Computed values

RPBE run on In-doped Cu Σ5 (310)[001] symmetric tilt grain boundary (fcc), areal solute density 1/0.81 nm⁻² (remark: the same calculation in r2SCAN missed its lab check) finished: minimum segregation energy over all sites, relative to a substitutional site in bulk Cu (negative if bound) = -0.89 eV